Simulation summary

[Au(C2H6NO)(H2O)2]²⁺ dissolved in water, square planar, singlet, ligand bound by 1 alcohol O and 1 amine N; ligand, in any protonation state: ethanolamine / B3LYP-D4/C-PCM with 12 explicit outer waters / mean bond length from Au to the ligand's alcohol O 1.974 Å / mean bond length from Au to the ligand's amine N 2.025 Å / mean bond length from Au to water 2.047 Å / number of hydrogen bonds donated to the outer waters 6 / number of hydrogen bonds accepted from the outer waters 1
BiSbTe3 (P2/m), point defect Ga(Bi), an ordered alloy, in the growth that favours it most, with chemical potentials relative to the elements of -0.62 eV for Ga and -0.34 eV for Bi / r2SCAN+rVV10 with HSE06 band edges (remark: an unsure finite-size correction; not checked against measurements) / formation energy with Fermi level at valence band top (charge 0) 0.62 eV / formation energy with Fermi level in mid gap 0.62 eV
SiH4* → SiH3* + H* on the Si-terminated MnP-type RhSi(011) surface (b < a < c setting) with 15.2 Si nm⁻² preadsorbed, 1.58 nm² cell / RPBE//rev-vdW-DF2 (remark: it binds differently on the clean surface) / energy of the transition state less that on the clean surface, both relative to the gas 0.77 eV
the aqueous equilibrium [Ag(C2HO4)(H2O)2] ⇌ [Ag(C2O4)(H2O)2]⁻ + H⁺, ligand, in any protonation state: oxalate / ωB97M-V/SMD//B3LYP-D4 with no outer waters and a literature proton hydration energy (remark: this method missed its lab check; the method's mean absolute error on like measurements is 4.1 log units) / pKa at 25 °C 2.8 / standard Gibbs energy of reaction at 25 °C 16.0 kJ/mol
gaseous WSF3, name: trifluorosulfidotungsten / binary-encounter-Bethe (BEB) theory on G0W0 levels//ωB97X-D3(BJ) (remark: not checked against measurements) / total electron-impact ionization cross section at 10 eV 0.0787 Å² / total electron-impact ionization cross section at 12 eV 0.360 Å² / total electron-impact ionization cross section at 15 eV 1.35 Å² / total electron-impact ionization cross section at 20 eV 3.48 Å² / total electron-impact ionization cross section at 30 eV 7.02 Å² / total electron-impact ionization cross section at 50 eV 10.1 Å²
TiSi2 (titanium disilicide) (Cmcm), point defect Pd(Si), the lowest of the inequivalent sites / PBEsol on r2SCAN geometries (remark: not checked against measurements) / solution energy (against bulk Pd and bulk Si) -0.54 eV
Os (osmium) (P6_3/mmc), substrate-free layer, 1.08 nm thick, parallel to the (0001) plane, 5 atomic layers, with 7.7 H atoms/nm² adsorbed in an ordered layer on the top face / RPBE on rescaled r2SCAN geometries (remark: this method missed its lab check on elements' work functions) / work function (mean of the top and bottom faces) 5.02 eV
the reactant complex of the gas-phase oxidative addition IrCl(CO)2 + HI → IrHClI(CO)2, singlet / PBE0-D3(BJ)//ωB97X-D3(BJ) (remark: not checked against measurements) / enthalpy at 298 K relative to the separated reactants -72.3 kJ/mol
HfS2, P-3m1 phase, with 4.17% of Hf replaced by Ta (6.2 × 10^20 cm^-3), bulk layered crystal, periodic array of neutral dopants, at the undoped r2SCAN+rVV10 lattice, site symmetry -3m, no spin-orbit coupling / TASK on r2SCAN+rVV10 geometries (remark: not checked against measurements; another form is close in energy, and other methods may prefer it; other states lie between the host-like edges) / computed gap between the doped cell's filled and empty bands (at the sampled k-points) 0.330 eV
amorphous Ga-Zn-O with Ga:Zn = 1:1, O atom (bonded to 1 Ga and 2 Zn; 3.60 Å from the defect) at an O vacancy holding two H (charge +2; as one H on metal and a hydroxyl; the missing O was bonded to 2 Ga and 1 Zn; nearest metals Zn at 1.7 Å, Ga at 1.8 Å, Ga at 3.0 Å, Ga at 3.1 Å and Ga at 3.6 Å) / DFT-r2SCAN (remark: such values missed their lab check; a learned potential made the glass; includes a lasting rearrangement of the glass) / quadrupole coupling C_Q of ¹⁷O 4.62 MHz / field-gradient asymmetry η 0.03
N diffusion along the coincidence interface of Ir(111) with N-terminated wurtzite AlN(000-1), matched at 4:3 surface cells, rotated by 30°, AlN strained by 1% and 1% / DFT-PBEsol (remark: the same calculation in r2SCAN missed its lab check; an idealized interface) / migration barrier of the interstitial N (along [-101]) 0.79 eV / migration barrier of the interstitial N (along [1-21]) 0.79 eV
Zr(NMe2)4 adsorbed on bare MgO(100), coverage 0.71 per nm², intact / r2SCAN+rVV10 / shortest bond from adsorbate N to surface Mg 2.29 Å / shortest bond from adsorbate Zr to surface O 2.27 Å / largest change in Zr-N bond length on adsorption 0.111 Å / largest change in C-N bond length on adsorption 0.014 Å
LaF3 (0001) surface, ligand transfer F* + NbCl5 → Cl* + NbFCl4, which hands Cl to a top La atom (originally bonded to 9 F), 1.33 nm² cell / rev-vdW-DF2//r2SCAN+rVV10 (remark: r2SCAN+rVV10 missed its lab check on barriers; a higher saddle may lie on the way; a lower path may exist) / activation barrier (from the adsorbed state) 0.93 eV / transition-state energy (relative to the separated reactants) -0.49 eV / reverse barrier (from the adsorbed products) 0.13 eV
solid Zr(hmds)2(NMe2)Cl, molecular crystal, space group P21/c, 8 formula units per primitive cell / rev-vdW-DF2 / mean Zr-Cl bond length 2.443 Å / mean Zr-N bond length 2.063 Å / shortest intermolecular H-H contact 2.15 Å / shortest intermolecular Cl-H contact 2.79 Å / shortest intermolecular C-C contact 3.41 Å
IrH(CO)4* → IrH(CO)3* + CO* on NH-precovered Ir(111) (5.8 NH/nm²), 1.03 nm² cell / harmonic transition-state theory on optB88-vdW//rev-vdW-DF2 (remark: the same calculation in rev-vdW-DF2 missed its lab check on clean surfaces' barriers; the layer rearranges into a higher form than its reference, and a lower one may exist; an earlier saddle may be higher; may be too fast, as any rise to the separated fragments isn't counted) / log10 of the reaction probability per collision from the gas (300 °C, if the layer doesn't block it) 0.0
Ga on Hf's site near the interface of amorphous HfO2 on amorphous InGaZnO4, 1.7 Å into the amorphous HfO2 from interface 2, at a site bonded to 6 O, Fermi level at the VBM of amorphous InGaZnO4, against α-Ga and hcp Hf / DFT-r2SCAN (remark: one site in one model; not checked against measurements) / formation energy (charge +1) 5.95 eV / formation energy (charge 0) 6.96 eV / formation energy (charge -1) 7.78 eV
reaction AlH3(N(CH3)3)* → AlH3* + N(CH3)3* on Al/Sc-terminated Al3Sc(111) precovered with 3.0 (Cp) per nm², 2.03 nm² cell / rev-vdW-DF2 (remark: this method missed its lab check on clean surfaces' barriers; may include a further rebuilding of the surface; no saddle was found on the path) / energy of the proposed path's top relative to the gas-phase reactant -0.66 eV
Ru2Al3 (I4/mmm), palladium diffusing by the vacancy mechanism, starting from Pd on Al's site and a vacancy of Al, whose lowest pair has Pd moved to Ru's site / PBEsol on r2SCAN geometries (remark: not checked against measurements; the host rearranges differently round the pair and the lone vacancy) / solute-vacancy binding energy (positive if they attract) 0.54 eV
a single Cr adatom on Ru(0001) / transition-state theory on RPBE with r2SCAN+rVV10's prefactor (remark: the same calculation in r2SCAN+rVV10 missed its lab check on barriers; functionals disagree on its spin) / rate per path of hopping in the easiest direction (25 °C) 8.1e+08 s⁻¹ / rate per path of hopping in the easiest direction (100 °C) 4.1e+09 s⁻¹ / rate per path of hopping in the easiest direction (250 °C) 2.6e+10 s⁻¹ / rate per path of hopping in the easiest direction (400 °C) 7.2e+10 s⁻¹
a-InGaZnO (In:Ga:Zn = 2:1:1), O atom (bonded to 4 In; 3.22 Å from the defect) at an O vacancy with one H 2.6 Å away (charge -1; as H on metal; the missing O was bonded to 1 In, 1 Ga and 2 Zn; the metals nearest to the vacant site are Ga at 1.6 Å, In at 1.7 Å, Zn at 2.2 Å, Zn at 2.3 Å and Zn at 3.6 Å) / DFT-r2SCAN (remark: not checked against measurements; a learned potential made the glass; metals trap two of the electrons, and in HSE06 such forms are almost never as stable as charge +1; without the cell's charged background, about 0.2 eV higher per unit of positive charge; with the core hole its sign may differ) / initial-state O 1s binding-energy shift (relative to its element's mean in the defect-free film) 0.06 eV / initial-state O 1s binding-energy shift (relative to the same atom without the defect) 0.03 eV
shorted FeCAP made of (111)-oriented Pca21 ZrO2 and Ru(0001) electrodes, 6 cation planes thick, hcp Ru strained to fit the film, abrupt single-domain model, polarization counted from cubic fluorite, with 1/2 O removed for each outermost cation at its top interface, polarized toward the top interface / PBEsol on r2SCAN+rVV10 geometries (remark: not checked against measurements) / out-of-plane electric field in the film (negative if it opposes the polarization) -0.8 MV/cm
monoclinic gallium oxide, Fe(Ga)–Sn(Ga) center, charge +1, spin 5/2, on the Ga site with 6 O at a mean 2.00 Å and the Ga site with 6 O at a mean 2.00 Å, about C1 symmetry, nucleus: O with 3 Ga at 1.87 to 2.08 Å and 1 Fe at 2.12 Å, 2.12 Å from the atom with the most spin / PBEsol on HSE06 geometries / isotropic ¹⁷O hyperfine coupling a -9.82 MHz / axial ¹⁷O hyperfine coupling b (A∥ = a + 2b) -2.70 MHz / quadrupole coupling eQVzz/h of ¹⁷O -2.45 MHz / net spin on the atom (in its Voronoi cell) 0.090 electrons
W on the Ru site at the Σ3 (111)[1-10] symmetric tilt grain boundary of CsCl-type RuAl, 3.24 solute atoms per nm² / PBEsol + Landauer transport (remark: the same calculation in r2SCAN missed its lab check on pure metals' clean boundaries; may not be converged) / specific resistance added to the clean boundary's 0.57 fΩ m² / specific resistance 2.07 fΩ m² / mean electron reflection probability 74.2 % / Landauer conductance per area 0.3579 ×10¹⁵ S/m²
hydroxylated α-Al2O3(1-102), with 4.1 terminal OH and 4.1 bridging OH per nm², F atom (bonded to Al of the surface; accepting 2 H bonds from O) of reacted HF (split into F (on Al) and H (on O)), coverage 0.82 per nm² / r2SCAN ΔSCF on r2SCAN+rVV10 geometries (remark: not checked against measurements; other products may be lower) / core-level F 1s binding-energy shift (relative to F bonded to H in gaseous HF) -4.44 eV / initial-state part of the F 1s shift (relative to F bonded to H in gaseous HF) -1.61 eV / final-state (screening) part of the F 1s shift (relative to F bonded to H in gaseous HF) -2.83 eV
a-InGaZnO (In:Ga:Zn = 1:2:1), Ga atom (with a share of the trapped electrons; neighbours O at 1.95, 2.01 and 2.14 Å; nearest metal Zn at 2.51 Å; 1.68 Å from the defect) at an O vacancy (charge 0; the missing O was bonded to 1 In, 1 Ga and 1 Zn; nearest metals Ga at 1.7 Å, Zn at 1.7 Å, In at 2.9 Å, Ga at 3.1 Å and Ga at 3.2 Å) / DFT-r2SCAN (remark: a learned potential made the glass; includes a lasting rearrangement of the glass) / gain of s electrons in the atom's sphere (relative to the same atom without the defect) 0.21
HfO2 (Pca21), Ti on Hf's site next to Zr on Hf's site, charge -1, spin 1/2, about C1 symmetry, nucleus: Hf with 7 O at 2.05 to 2.26 Å, 3.54 Å from the atom with the most spin / PBEsol on HSE06 geometries (remark: hardly checked against measurements for such a metal; the electron may be partly the host's own; the isotropic part lacks core polarization) / isotropic ¹⁷⁷Hf hyperfine coupling a 5.70 MHz / axial ¹⁷⁷Hf hyperfine coupling b (A∥ = a + 2b) 0.20 MHz
an O vacancy with added H near the interface of orthorhombic Hf0.5Zr0.5O2(100) on amorphous SiO2, 1.8 Å into the orthorhombic Hf0.5Zr0.5O2 from interface 2 / DFT-HSE06 (remark: one site in one model; the passivant doesn't stay bonded at the defect; its depth differs with its charge; not checked against measurements) / passivation reaction energy (negative if exothermic) exchanging atoms with H2 molecules (Fermi level at mid-gap of orthorhombic Hf0.5Zr0.5O2) -0.89 eV
Si:Be (Fd-3m, [Be] = 3.9×10²⁰ cm⁻³, 0.781% of Si sites), periodic array of neutral dopants, at the undoped r2SCAN lattice, no spin-orbit coupling / HSE06 on r2SCAN geometries (remark: this method missed its lab check) / optical effective mass (undoped host with as many holes in rigid bands) 0.370 m_e / unscreened plasma energy (undoped host with as many holes in rigid bands) 1.70 eV
MgZnO2 (Pmc21), Ru on Mg's site, an ordered alloy / G₀W₀@r2SCAN + r2SCAN relaxation energies (remark: less sure for a partly filled d or f shell; an unsure finite-size correction; the host's gap may be too narrow; not converged with the cell's size; not checked against measurements) / transition level above valence band (+3/+2) 0.72 eV
bare Co(0001), O atom (bonded to C, and to 3 Co of the surface) of intact adsorbed acetone, coverage 1.19 per nm² / r2SCAN ΔSCF on r2SCAN+rVV10 geometries / core-level O 1s binding energy (from the Fermi level, calibrated to one measured line) 531.39 eV
TaCl5(ads) → TaCl4(ads) + Cl(ads) on Al3Ta(110) (Al termination, Ta precoverage 17.9 nm⁻²), 1.4 nm² cell / harmonic transition-state theory on RPBE//rev-vdW-DF2 (remark: an adsorbed state may be short-lived; it may split as it lands; may be too fast, as any rise to the separated fragments isn't counted; further bonds break past the saddle) / log10 of the forward rate constant in s⁻¹ (200 °C) 12.4 / log10 of the forward rate constant in s⁻¹ (300 °C) 12.4 / log10 of the forward rate constant in s⁻¹ (400 °C) 12.4
oxygen interstitial in melt-quenched amorphous InGaZnO4 (270 K/ps), at a site where it rests at charge 0 as a peroxide ion, with O bonded to Ga at 1.84 Å, Zn at 2.01 Å, and O bonded to In at 2.13 Å / DD-PBE0 (remark: a learned potential made the glass; not checked against measurements, and a related check on crystals missed; a single hole may be bound too weakly; one site in one model; a lower form of another sort isn't counted) / effective correlation energy U -0.80 eV